Task: estimate the r2SCAN+rVV10 result for a free-standing β-Ga₂O₃ (100) slab (C2/m phase) with 6 cation layers (indexed on a 12.2 × 3.0 × 5.8 Å cell, 2×1 cell, bare, doped with 1 Sn for Ga and 1 N for O per 35 Å² cell, dopants in the middle layers) (remark: not checked against measurements).
Answer: solution energy (taking up rutile SnO2 and NH3 and giving off β-Ga2O3 and H2O) 1.956 eV per Sn and abs. change in face-to-face E_vac offset (doped vs. undoped) 0.17 eV